DFT results

Calculations on ordered Ba0.5Sr0.5TiO3 in No. 38 (under uniaxial strain of -3% in the [001] direction) with PET-OMAD-S+D3(BJ) (machine-learned potential) yield a volume of 11.7 Å³ per atom.
With LAK, we obtain for the lanthanum scandium titanium oxide La2ScTiO6 in No. 123 (remark: doubtful) a net magnetic moment of 0.09 μB per atom.